Calculated properties

With r²SCAN+rVV10, we obtain for the reaction [C4H9Si]H* + Ru(EtCp)2 → [C4H9Si]Ru(EtCp)* + EtCpH (Ru(EtCp)2 = bis(ethylcyclopentadienyl)ruthenium) at a full inhibitor layer of butylsilane (bound by SiH3(nBu) → SiC4H10* + H2; 6.3 per nm²), less one molecule per cell, on bare Ru(0001) (1.57 nm² cell) (remark: not checked against measurements; from a constrained structure, not a true saddle; the reference layer relaxed to a lower form) a transition-state level, with the zero of energy at the separated reactants of 8.10 eV and an E$_a$ from the adsorbed state of 8.74 eV. Calculations on the reaction Ru(EtCp)2 → C14H17Ru* + H* (by C-H scission, and then H2O leaves to the gas; Ru(EtCp)2 = bis(ethylcyclopentadienyl)ruthenium) at a full inhibitor layer of 3-hexyne (bound by hexyne + H* → C6H11*; 2.8 per nm²) on OH-covered wurtzite CoO(0001) (5.7 bridging OH/nm²) as a model for the native oxide on Co (slab cell with a surface area of 1.40 nm²) with r²SCAN+rVV10 (remark: not checked against measurements; from a constrained structure, not a true saddle; the highest top is that of the by-product's leaving; the true top may be higher) yield a transition-state level, with the zero of energy at the separated reactants of 2.16 eV, an E$_a$ from the adsorbed state of 2.83 eV and an energy of an earlier top, at which the bonds change (relative to the separated reactants) of 1.94 eV. Calculations on the reaction Ru(tmm)(CO)3 → C7H5O3Ru* + H* (by C-H scission; Ru(tmm)(CO)3 = tricarbonyl(trimethylenemethane)ruthenium) at a full inhibitor layer of pyridine (bound by pyridine → C5H4N* + ½ H2; 4.7 per nm²), less one molecule per cell, on bare W(110) (1.48 nm² cell) with rev-vdW-DF2//r²SCAN+rVV10 (remark: not checked against measurements; the inhibitors move aside, over an unknown barrier; the top may be a constrained point on the way into the layer) yield a transition-state level, with the zero of energy at the separated reactants of 0.16 eV, an E$_a$ from the adsorbed state of 0.84 eV and an E$_{TS}$(inhibited) − E$_{TS}$(uninhibited), each at its best site of 5.16 eV. Calculations on the reaction [C2H5S]* + Ru(tmm)(CO)3 → [C2H5S]Ru(tmm)(CO)2* + CO (Ru(tmm)(CO)3 = tricarbonyl(trimethylenemethane)ruthenium) at a full inhibitor layer of diethyl disulfide (bound by Et2S2 → 2 C2H5S*; 2.8 per nm²) on bare (100) face of TiN (slab cell with a surface area of 1.78 nm²) with optB88-vdW//r²SCAN+rVV10 (remark: not checked against measurements; a higher saddle may lie on the way; from a constrained structure, not a true saddle) yield a transition-state level, with the zero of energy at the separated reactants of 1.97 eV. With optB88-vdW//r²SCAN+rVV10, we obtain for the reaction Ru(tmm)(CO)3 → Ru(CO)3* + tmm* (Ru(tmm)(CO)3 = tricarbonyl(trimethylenemethane)ruthenium) at a full inhibitor layer of 1,2,4-triazole (bound by triazole → C2H2N3* + ½ H2; 5.4 per nm²) on Cu(111) (clean surface) (slab cell with a surface area of 1.48 nm²) (remark: not checked against measurements; a lower path may exist; from a constrained structure, not a true saddle; the inhibitors move aside, over an unknown barrier) a transition-state level, with the zero of energy at the separated reactants of 1.50 eV, an E$_a$ from the adsorbed state of 2.08 eV and an E$_{TS}$(inhibited) − E$_{TS}$(uninhibited), each at its best site of 1.60 eV. With rev-vdW-DF2//r²SCAN+rVV10, we obtain for the reaction MoF6 → MoF4* + F* + F* at a full inhibitor layer of acetylacetone (enol) (bound by Hacac → C5H7O2* + ½ H2; 3.3 per nm²) on Mo(110) (clean surface) (slab cell with a surface area of 1.54 nm²) (remark: not checked against measurements; the inhibitors move aside, over an unknown barrier) a transition-state level, with the zero of energy at the separated reactants of -0.23 eV and an energy of the adsorbed products relative to the separated reactants of -0.65 eV. Calculations on the reaction Ru(EtCp)2 → C14H17Ru* + H* (by C-H scission; Ru(EtCp)2 = bis(ethylcyclopentadienyl)ruthenium) at a full inhibitor layer of butanethiol (bound by BuSH → C4H9S* + ½ H2; 7.0 per nm²) on Rh(111) (clean surface) (slab cell with a surface area of 0.99 nm²) with rev-vdW-DF2//r²SCAN+rVV10 (remark: not checked against measurements; a surface atom is drawn up, over an unknown barrier; from a constrained structure, not a true saddle; its electronic state is in doubt; r2SCAN+rVV10's magnetism here may be an artefact) yield a transition-state level, with the zero of energy at the separated reactants of 4.79 eV, an E$_a$ from the adsorbed state of 5.32 eV and an E$_{TS}$(inhibited) − E$_{TS}$(uninhibited), each at its best site of 6.22 eV. With ωB97M-V//r²SCAN+rVV10, we obtain for the reaction [C2H5O]* + MoO2Cl2 → Cl* + [C2H5O]MoO2Cl at a full inhibitor layer of ethanol (bound by EtOH + OH* → C2H5O* + H2O; 3.4 per nm²) on amorphous MoO3 with 4.1 OH per nm² (a model of molybdenum's native oxide) (1.46 nm² cell) (remark: not checked against measurements; a structure isn't fully relaxed; from a constrained structure, not a true saddle; one patch of a glass that a learned potential made) a transition-state level, with the zero of energy at the separated reactants of -0.38 eV and an E$_a$ from the adsorbed state of 0.36 eV. Calculations on the reaction O-H* + HfCl4 → O-HfCl3* + HCl at a full inhibitor layer of aniline (bound by aniline + NH2* → C6H6N* + NH3; 3.8 per nm²) on aminated (001) surface of monoclinic HfO$_2$ with bridging NH$_2$ and OH densities of 3.8 and 3.8 nm⁻², respectively (slab cell with a surface area of 1.06 nm²) with optB88-vdW//r²SCAN+rVV10 (remark: not checked against measurements; from a constrained structure, not a true saddle; the slab has a lower form; the true top may be higher) yield a transition-state level, with the zero of energy at the separated reactants of 1.44 eV, an E$_a$ from the adsorbed state of 2.15 eV and an E$_{TS}$(inhibited) − E$_{TS}$(uninhibited), each at its best site of 2.48 eV. With r²SCAN+rVV10, we obtain for the reaction [C6H5O3P]H* + Ru(EtCp)2 → [C6H5O3P]Ru(EtCp)* + EtCpH (Ru(EtCp)2 = bis(ethylcyclopentadienyl)ruthenium) at a full inhibitor layer of phenylphosphonic acid (bound by PhPO3H2 + OH* → PC6H6O3* + H2O; 3.4 per nm²) on a-SiO$_2$ with a surface OH coverage of 4.1 per nm² (slab cell with a surface area of 1.45 nm²) (remark: not checked against measurements; from a constrained structure, not a true saddle; one patch of a glass that a learned potential made; the slab has a lower form) a transition-state level, with the zero of energy at the separated reactants of 1.72 eV and an E$_a$ from the adsorbed state of 2.40 eV. Calculations on the reaction Ru(EtCp)2 → Ru(EtCp)* + EtCp* (Ru(EtCp)2 = bis(ethylcyclopentadienyl)ruthenium) at a full inhibitor layer of aniline (bound by aniline → C6H6N* + H*; 2.7 per nm²), less one molecule per cell, on adsorbate-free amorphous Al$_2$O$_3$ (slab cell with a surface area of 1.11 nm²) with HSE06-D3(BJ)//r²SCAN+rVV10 (remark: not checked against measurements; an unconfirmed saddle; one patch of a glass that a learned potential made) yield a transition-state level, with the zero of energy at the separated reactants of 2.80 eV and an E$_{TS}$(inhibited) − E$_{TS}$(uninhibited), each at its best site of 2.28 eV. Calculations on the reaction O-[C3H9Si]* + Hf(NMe2)4 → O-Hf(NMe2)3* + [C3H9Si]NMe2 (Hf(NMe2)4 = tetrakis(dimethylamido)hafnium) at a full inhibitor layer of (dimethylamino)trimethylsilane (bound by SiMe3(NMe2) + H* → SiC3H9* + C2H7N; 2.3 per nm²), less one molecule per cell, on hydroxylated rutile SnO$_2$ (110) slab with 4.7 terminal OH/nm² and 4.7 bridging OH/nm² (slab cell with a surface area of 1.29 nm²) with HSE06-D3(BJ)//r²SCAN+rVV10 (remark: not checked against measurements; from a constrained structure, not a true saddle; other bonds change too; sensitive to the slab's thickness) yield a transition-state level, with the zero of energy at the separated reactants of 2.02 eV and an E$_a$ from the adsorbed state of 3.17 eV. Calculations on the reaction HfCl4 → HfCl3* + Cl* at a full inhibitor layer of butanethiol (bound by BuSH + OH* → C4H9S* + H2O; 5.8 per nm²), less one molecule per cell, on hydroxylated hexagonal La2O3(0001), with 10.0 OH per nm² (1.20 nm² cell) with r²SCAN+rVV10 (remark: not checked against measurements; other bonds change too; the inhibitors move aside, over an unknown barrier; the slab has a lower form; the surface has many forms, and lower ones may exist; the top may be a constrained point on the way into the layer) yield a transition-state level, with the zero of energy at the separated reactants of -0.19 eV and an E$_{TS}$(inhibited) − E$_{TS}$(uninhibited), each at its best site of 3.01 eV. With ωB97M-V//r²SCAN+rVV10, we obtain for the reaction Mo(PhEt)* + H2 → MoH(PhEt·H)* on hydroxylated monoclinic ZrO2(-111), with 4.5 bridging OH per nm², carrying the product of Mo(PhEt)2 → Mo(PhEt)* + PhEt (1.33 nm² cell) (remark: not checked against measurements; a lower path may exist; the precursor's own reaction is doubtful) a transition-state level, with the zero of energy at the separated reactants of 0.23 eV. With r²SCAN+rVV10, we obtain for the reaction HfCl4 → HfCl4* (between the inhibitors) at a full inhibitor layer of 3-hexyne (bound by hexyne + H* → C6H11*; 2.8 per nm²) on Cu$_2$O(100) with a bridging OH density of 5.6 nm⁻², as a model of the native oxide on Cu (slab cell with a surface area of 1.43 nm²) (remark: not checked against measurements; a lower path may exist; the top may be a constrained point on the way into the layer) a transition-state level, with the zero of energy at the separated reactants of -0.13 eV and an E$_a$ from the adsorbed state of 1.37 eV. Calculations on the reaction CoCp(CO)2 → Co(C5H5)(CO)* + CO* (CoCp(CO)2 = dicarbonyl(cyclopentadienyl)cobalt) at a full inhibitor layer of (dimethylamino)trimethylsilane (bound by SiMe3(NMe2) → SiC5H14N* + ½ H2; 2.0 per nm²) on bare Co(0001) (1.47 nm² cell) with optB88-vdW//r²SCAN+rVV10 (remark: not checked against measurements; from a constrained structure, not a true saddle) yield a transition-state level, with the zero of energy at the separated reactants of -1.35 eV, an E$_a$ from the adsorbed state of 0.28 eV and an E$_{TS}$(inhibited) − E$_{TS}$(uninhibited), each at its best site of 0.99 eV.